DFT (LDA) gives a neutral S-on-W antisite in WMoS2Te2 in P-6m2 (24-atom cell) a calculated ε(lowest unoccupied) − ε(highest occupied) of 0.000 eV.